{"formula": "GaTi4MgC2", "sg": "P-6m2", "xc": "r2SCAN", "atomic volume [Å^3/atom]": 14.5}
{"formula": "AlZn5Ca2", "sg": "Cmcm", "xc": "r2SCAN", "atomic volume [Å^3/atom]": 19.8}
{"formula": "Ba6SbAs2I3", "sg": "C2/m", "xc": "r2SCAN+rVV10", "atomic volume [Å^3/atom]": 42.6}
{"formula": "Al8Co2Y", "sg": "Pbam", "xc": "r2SCAN", "atomic volume [Å^3/atom]": 15.7}
{"formula": "BiPd2Ca2", "sg": "Immm", "xc": "r2SCAN", "atomic volume [Å^3/atom]": 23.5}
{"formula": "Mn3NaRb2F12", "sg": "P-1", "xc": "r2SCAN+U", "atomic volume [Å^3/atom]": 15.0}
{"formula": "Sr3Ga4Si2", "sg": "C2/m", "xc": "r2SCAN", "atomic volume [Å^3/atom]": 24.5}
{"formula": "In3CuPt2La3", "sg": "P-62m", "xc": "r2SCAN", "atomic volume [Å^3/atom]": 23.8}
{"formula": "Pt2Ni3Fe", "sg": "Fmmm", "xc": "r2SCAN", "atomic volume [Å^3/atom]": 12.6}
{"formula": "ScLaO2Te", "sg": "Cmcm", "xc": "r2SCAN", "atomic volume [Å^3/atom]": 19.7}
{"formula": "Mg3Rh3In", "sg": "R-3m", "xc": "r2SCAN", "atomic volume [Å^3/atom]": 17.1}
{"formula": "SrCoNbO5", "sg": "C2/c", "xc": "r2SCAN+U", "atomic volume [Å^3/atom]": 13.6}
{"formula": "SrY2CrN4", "sg": "Cmcm", "xc": "r2SCAN", "atomic volume [Å^3/atom]": 14.8}
{"formula": "C12H18N4O2", "sg": "C2/c", "xc": "r2SCAN+rVV10", "atomic volume [Å^3/atom]": 8.0}
{"formula": "La3SeS2", "sg": "P-3m1", "xc": "r2SCAN+rVV10", "atomic volume [Å^3/atom]": 26.2}
{"formula": "MnO4", "sg": "P2/m", "xc": "r2SCAN", "atomic volume [Å^3/atom]": 10.4}
{"formula": "CrAgTlCl6", "sg": "C2", "xc": "r2SCAN+U+rVV10", "atomic volume [Å^3/atom]": 26.9}
{"formula": "Pd3Au4Zn2", "sg": "Immm", "xc": "r2SCAN", "atomic volume [Å^3/atom]": 16.1}
{"formula": "HgCuH2F8", "sg": "P-1", "xc": "r2SCAN+rVV10", "atomic volume [Å^3/atom]": 11.2}
{"formula": "CoFeNb4", "sg": "I422", "xc": "r2SCAN", "atomic volume [Å^3/atom]": 15.7}
{"formula": "CuPtMg2", "sg": "Fm-3m", "xc": "r2SCAN", "atomic volume [Å^3/atom]": 15.3}
{"formula": "Y6BiAs2Se3", "sg": "C2/m", "xc": "r2SCAN+rVV10", "atomic volume [Å^3/atom]": 25.2}
{"formula": "AuTa5", "sg": "Cmmm", "xc": "r2SCAN", "atomic volume [Å^3/atom]": 17.8}
{"formula": "Tl2UV2S6", "sg": "C2/m", "xc": "r2SCAN", "atomic volume [Å^3/atom]": 24.0}
{"formula": "Pa2MnMgO8", "sg": "C2", "xc": "r2SCAN", "atomic volume [Å^3/atom]": 11.7}
{"formula": "TaSn6OF15", "sg": "Cc", "xc": "r2SCAN", "atomic volume [Å^3/atom]": 17.9}
{"formula": "YSc3Te6", "sg": "P21/m", "xc": "r2SCAN+rVV10", "atomic volume [Å^3/atom]": 29.0}
{"formula": "Pt4BaB", "sg": "Pnma", "xc": "r2SCAN", "atomic volume [Å^3/atom]": 17.5}
{"formula": "C17H13ClO6", "sg": "P-1", "xc": "r2SCAN+rVV10", "atomic volume [Å^3/atom]": 9.2}
{"formula": "ZnRh2Mg2", "sg": "P4/mbm", "xc": "r2SCAN", "atomic volume [Å^3/atom]": 16.0}
{"formula": "In3AgTl2F12", "sg": "R-3m", "xc": "r2SCAN", "atomic volume [Å^3/atom]": 17.3}
{"formula": "ordered Ba0.5Sr0.5Ag5", "sg": "Pmmm", "xc": "r2SCAN", "atomic volume [Å^3/atom]": 22.1}